DFT results

With r2SCAN ΔSCF on r2SCAN+rVV10 geometries, we obtain for a surface O atom (bonded to 2 Al, and to Si of the adsorbate; accepting an H bond from O; 0.2 Å above the adsorbate-free surface's top heavy atom) beside the adsorbed product of the step O-H* + SiMe2(NMe2)2 → O-SiMe2(NMe2)* + HNMe2 on hydroxylated α-Al2O3(0001), with 15.3 bridging OH per nm² (coverage 0.73 per nm²) (remark: its lab check passed, but had no case like this; the product may have lower forms) an O 1s BE (vs. E_vac of the adsorbate-free surface, one-point calibration to experiment) of 535.00 eV, an O 1s CLS relative to the substrate component of 0.76 eV, an initial-state contribution to the O 1s core-level shift relative to the substrate peak of 0.56 eV and a final-state contribution to the O 1s core-level shift relative to the substrate peak of 0.20 eV.
With r2SCAN+rVV10, we obtain for the reaction Sn* + 4 F* + 4 HCl(g) → Sn vacancy + SnCl4(g) + 4 HF(g) at a top Sn atom (originally bonded to 6 F) on SnF4(001) (1.65 nm² cell) (remark: this method missed its lab check on which materials etch) an overall energy of reaction per atom etched of 3.10 eV.
Calculations on SiH2* → SiH* + H* on the Si-terminated NiSi2(111) surface with harmonic transition-state theory on rev-vdW-DF2 (remark: this method missed its lab check on barriers) yield a log10 k_f(200 °C) in s⁻¹ of 9.5, a log10 k_f(300 °C) in s⁻¹ of 10.1, a log10 k_f(400 °C) in s⁻¹ of 10.5 and a log10 of the reverse rate coefficient in s⁻¹ per surface site at 300 °C, for unit coverages of the reacting species of 9.0.
With harmonic transition-state theory on optB88-vdW//rev-vdW-DF2, we obtain for the reaction Mo((CH3)3CN)(N(CH3)2)2* → Mo((CH3)3CN)(N(CH3)2)* + N(CH3)2* on Si-terminated tetragonal MoSi2(112) (remark: the same calculation in rev-vdW-DF2 missed its lab check on barriers; the barrier may be too low, as DFT didn't follow the whole path) a log10 k_f(200 °C) in s⁻¹ of 11.4, a log10 k_f(300 °C) in s⁻¹ of 11.8, a log10 k_f(400 °C) in s⁻¹ of 12.0 and a log10 of the reverse rate coefficient in s⁻¹ per surface site at 300 °C, for unit coverages of the reacting species of 4.3.
Calculations on Pd3B (space group Pnma) (geometry optimized at the r²SCAN level, axis convention c < a < b) with r2SCAN + spin-orbit coupling yield a Sharvin conductance per unit area through the (001) plane of 0.593 ×10¹⁵ S/m², a Sharvin conductance per unit area through the (100) plane of 0.434 ×10¹⁵ S/m², a Sharvin conductance per unit area through the (010) plane of 0.587 ×10¹⁵ S/m², a Sharvin conductance per unit area through the (110) plane of 0.512 ×10¹⁵ S/m², a Sharvin conductance per unit area through the (101) plane of 0.543 ×10¹⁵ S/m² and a Sharvin conductance per unit area through the (011) plane of 0.614 ×10¹⁵ S/m².
With r2SCAN, we obtain for Cu (space group Fm-3m) (in shear on (001) along [100], other stresses relaxed) a small-strain shear modulus of 92 GPa.
Calculations on CH3CCHCCH2 adsorbed on Al-terminated θ-CuAl2(001) with rev-vdW-DF2 (remark: this method missed its lab check) yield an E_form using CH4 gas and H2 gas as references of 4.47 eV.
With r2SCAN ΔSCF on r2SCAN+rVV10 geometries, we obtain for a C atom (in C6H15O3Si; bonded to 2 H, O and C; one of 3 alike) of the adsorbed product of the step O-H* + Si(OEt)4 → O-Si(OEt)3* + EtOH on α-cristobalite SiO2(101) with 4.9 single silanols per nm² (coverage 0.61 per nm²) (remark: not checked against measurements; the product may have lower forms) a core-level C 1s binding-energy shift (relative to C bonded to 2 H, O and C in gaseous Si(OEt)4) of 0.20 eV, an initial-state part of the C 1s shift (relative to C bonded to 2 H, O and C in gaseous Si(OEt)4) of 0.76 eV and a final-state (screening) part of the C 1s shift (relative to C bonded to 2 H, O and C in gaseous Si(OEt)4) of -0.56 eV.